Simulation summary

SiC (space group P63mc), 4H polytype, in biaxial tension in (0001), equal strains in the plane, free along its normal by DFT (PBEsol) → mean in-plane true stress (at 12% biaxial strain) 41.9 GPa, mean in-plane true stress (at 14% biaxial strain) 44.4 GPa, mean in-plane true stress (at 16% biaxial strain) 46.1 GPa, mean in-plane true stress (at 18% biaxial strain) 47.0 GPa, mean in-plane true stress (at 20% biaxial strain) 47.3 GPa, mean in-plane true stress (at 22% biaxial strain) 47.1 GPa
CO2 adsorbed on bare TiN(100), coverage 0.86 per nm², intact by rev-vdW-DF2 → shortest bond from adsorbate C to surface N 1.41 Å
surface decomposition of WOF* to WF* + O* on the Si termination of tetragonal-phase WSi2(112) by harmonic transition-state theory on r²SCAN+rVV10//rev-vdW-DF2 (remark: the same calculation in rev-vdW-DF2 missed its lab check on barriers; the surface itself rearranges) → log10 of the backward rate constant in s⁻¹ (300 °C, per site at unit coverages) 1.1
a shorted capacitor of polar (Pca21) Hf0.5Zr0.5O2 (111) between Ir(111) electrodes, 6 cation planes thick, ordered alloy, fcc Ir strained to fit the film, abrupt single-domain model, polarization counted from cubic fluorite by TASK on r²SCAN+rVV10 geometries (remark: the same calculation in HSE06 missed its lab check) → electron barrier (interface that the polarization points away from) 2.57 eV, electron barrier (interface that the polarization points toward) 2.71 eV, hole barrier (interface that the polarization points away from) 2.74 eV, hole barrier (interface that the polarization points toward) 2.60 eV